Calculated properties

crystal	symmetry	system	theory	remark	surface energy [J/m²]
Se2O5	P21/c	(10-1) surface	r2SCAN+rVV10	-	0.19
hexagonal tantalum disilicide (10-10) surface	-	-	r2SCAN+rVV10	-	2.67
TiGe2O6 (1 0 1) surface	P4_2/mnm	-	r²SCAN	-	1.03
CsZnInTe3	C2/c	(110) surface	r²SCAN	-	0.26
potassium metavanadate (1 3 0) surface	Pbcm	-	r2SCAN+rVV10	perhaps lowered by a distortion	0.46
Be3CrN4 (1 1 1) surface	P-43m	different surface termination, without spin polarization	r²SCAN	may be polar	2.65
low-temperature phase MnBi	P63/mmc	(11-22) surface	r²SCAN	-	0.60
Sc2Zn2O (1 1 1) surface	Fd-3m	-	r2SCAN+rVV10	perhaps lowered by a distortion	0.83
indium monotelluride (3 1 1) surface	Fm-3m	-	r2SCAN+rVV10	-	0.44
In4GaN5 (1 1 0) surface	Pna2_1	-	r2SCAN+rVV10	-	1.78
MoZn2 (11-21) surface	P6_3/mmc	-	PBEsol	-	2.14
RhSbTe (1 1 1) surface	P2_13	-	r²SCAN	may be polar	1.13
Se9S (10-10) surface	P3_121	-	r2SCAN+rVV10	-	0.18
NaPb2LaSnSe5 (2 0 -3) surface	Cm	-	r²SCAN	-	0.29
Ta4WGa3C (11-20) surface	P6_322	-	r²SCAN	-	2.38
CsAl2I6F (1 1 0) surface	Pa-3	-	r²SCAN	perhaps lowered by a distortion	0.04